Simulation summary

Calculations on an isolated 3.21 nm thick (001) slab of Al3Ti (No. 139) (Al3Ti-type (D022), 15 atomic planes, Al-terminated top and bottom) with RPBE on rescaled r2SCAN geometries (remark: this method missed its lab check on elements' work functions) yield a work function Φ of 4.12 eV. With PBEsol on rescaled r2SCAN geometries, we obtain for an isolated 0.21 nm thick (110) slab of OsAl (No. 221) (1-atomic-layer slab) (remark: this method missed its lab check on elements' work functions; the relaxation wasn't fully converged) a work function Φ of 5.07 eV. Calculations on a free-standing 0.61 nm diameter [110] nanowire of Ni (Fm-3m) (7 atoms per repeat) with RPBE on rescaled PBEsol geometries (remark: this method missed its lab check on elements' work functions) yield a work function Φ of 4.42 eV. With rev-vdW-DF2//r2SCAN+rVV10, we obtain for Br-covered Rh(111) at a coverage of 12.1 Br atoms/nm², starting from the clean surface (0.75 nm² surface cell) (remark: a rebuilt layer, which a real surface needn't reach; r2SCAN+rVV10 missed its lab check on level shifts; r2SCAN+rVV10's magnetism here may be an artefact) a Φ of 6.49 eV and a modification-induced work function change, ΔΦ of 1.05 eV. With rev-vdW-DF2, we obtain for an adlayer of CuCp on Al/Cu-terminated θ-CuAl2(101) (1.88 nm² cell) a surface work function at 0.5 adsorbates/nm² of 4.30 eV, a mean net charge per adsorbate from Bader analysis, coverage 0.5 per nm² of -1.32 e, a surface work function at 1.1 adsorbates/nm² of 4.08 eV, a mean net charge per adsorbate from Bader analysis, coverage 1.1 per nm² of -1.34 e, a surface work function at 2.7 adsorbates/nm² of 4.04 eV and a mean net charge per adsorbate from Bader analysis, coverage 2.7 per nm² of -1.21 e. With r2SCAN, we obtain for an unsupported nanowire of diameter 0.87 nm with its axis along [0001], made of NbSi2 (No. 180) (modeled as a periodic Nb9Si18 cell of 27 atoms) (remark: this method missed its lab check on elements' work functions; partly reconstructed from the ideal cut; magnetic here, unlike the bulk, perhaps spuriously) a work function Φ of 4.24 eV. Calculations on P-covered NiAl(100) surface with Al termination (atomic P adlayer) (surface cell area 1.0 nm²) with rev-vdW-DF2 yield a surface work function at 14.1 adsorbates/nm² of 5.14 eV and a mean net charge per adsorbate from Bader analysis, coverage 14.1 per nm² of -0.57 e. With rev-vdW-DF2//r2SCAN+rVV10, we obtain for rearranged bare C54-TiSi2(001) carrying 30.6 adsorbed F per nm² (1.57 nm² surface cell) (remark: a rebuilt layer, which a real surface needn't reach) a Φ of 5.72 eV and a modification-induced work function change, ΔΦ of 1.14 eV. Calculations on Cl-covered Ta(110) at a coverage of 13.0 Cl atoms/nm², starting from the clean surface (0.92 nm² surface cell) with r2SCAN+rVV10 (remark: this method missed its lab check on level shifts) yield a Φ of 3.94 eV and a modification-induced work function change, ΔΦ of -1.00 eV. With r2SCAN, we obtain for an isolated 1.19 nm thick (111) slab of Ag (No. 225) (5 atomic layers thick, top surface covered by an ordered nitrogen overlayer at 6.9 atoms nm⁻²) (remark: this method missed its lab check on elements' work functions; magnetic here, unlike the bulk, perhaps spuriously; the adsorbed layer is unstable against desorbing as molecules) a (Φ_top + Φ_bottom)/2 of 5.29 eV. Calculations on a free-standing 0.82 nm diameter [10-10] nanowire of TaSi2 (P6222) (30 atoms per repeat, as Ta10Si20) with RPBE on rescaled r2SCAN geometries (remark: this method missed its lab check on elements' work functions) yield a work function Φ of 4.12 eV. Calculations on O-adsorbed cubic TaN(100) (θ = 5.2 O/nm², initially adsorbate-free surface) (0.77 nm² surface cell) with RPBE//r2SCAN+rVV10 (remark: a rebuilt layer, which a real surface needn't reach; the starting surface has a lower form) yield a Φ of 4.25 eV and a modification-induced work function change, ΔΦ of 1.31 eV. Calculations on an unsupported nanowire of diameter 0.98 nm with its axis along [2-1-10], made of Pd2Al3 (No. 164) (modeled as a periodic Al12Pd8 cell of 20 atoms) with PBEsol on rescaled r2SCAN geometries (remark: this method missed its lab check on elements' work functions) yield a work function Φ of 4.22 eV. With r2SCAN+rVV10, we obtain for an uncovered Mo(211) surface (0.97 nm² surface cell) (remark: r2SCAN+rVV10's magnetism here may be an artefact) a Φ of 4.20 eV. Calculations on an isolated 1.28 nm thick (0001) slab of WC (No. 187) (9 atomic layers, W-terminated on both sides, ordered Cl adlayer of 6.8 atoms/nm² on the top surface) with PBEsol on rescaled r2SCAN geometries (remark: this method missed its lab check on elements' work functions) yield a (Φ_top + Φ_bottom)/2 of 4.26 eV. With RPBE//r2SCAN+rVV10, we obtain for an uncovered Au(111) surface (0.87 nm² surface cell) a Φ of 4.99 eV. With RPBE on rescaled r2SCAN geometries, we obtain for a free-standing 1.52 nm diameter [111] nanowire of Ir (Fm-3m) (85 atoms per repeat) (remark: this method missed its lab check on elements' work functions) a work function Φ of 4.77 eV. With RPBE on rescaled r2SCAN geometries, we obtain for a free-standing 1.69 nm thick (111) film of HfN (Fm-3m) (13 atomic layers, both faces Hf-terminated) (remark: this method missed its lab check on elements' work functions) a work function Φ of 4.34 eV. Calculations on an isolated 1.11 nm thick (110) slab of TaC (No. 225) (7-layer slab) with r2SCAN (remark: this method missed its lab check on elements' work functions) yield a work function Φ of 4.00 eV. Calculations on an isolated 1.14 nm thick (110) slab of Cu (No. 225) (9 atomic layers thick, top surface covered by an ordered chlorine overlayer at 5.5 atoms nm⁻²) with PBEsol on rescaled r2SCAN geometries (remark: this method missed its lab check on elements' work functions) yield a (Φ_top + Φ_bottom)/2 of 5.15 eV. With r2SCAN, we obtain for an isolated 0.23 nm thick (112) slab of Al3Hf (No. 139) (D0_22 structure, 1 atomic layer thick) (remark: this method missed its lab check on elements' work functions; the relaxation wasn't fully converged; magnetic here, unlike the bulk, perhaps spuriously) a work function Φ of 4.18 eV. Calculations on an unsupported nanowire of diameter 0.87 nm with its axis along [100], made of Ru2Si (No. 62) (modeled as a periodic Ru16Si8 cell of 24 atoms) with r2SCAN (remark: this method missed its lab check on elements' work functions; partly reconstructed from the ideal cut) yield a work function Φ of 4.59 eV. With r2SCAN+rVV10, we obtain for initially bare NbN(100), after replacing 5.2 N per nm² by 3 F each (0.78 nm² cell) (remark: a rebuilt layer, which a real surface needn't reach; the slab may be too thin) a Φ of 5.93 eV and a modification-induced work function change, ΔΦ of 2.76 eV. Calculations on an isolated 0.83 nm thick (110) slab of PtAl2 (No. 225) (4-layer slab) with RPBE on rescaled r2SCAN geometries (remark: this method missed its lab check on elements' work functions) yield a work function Φ of 4.36 eV.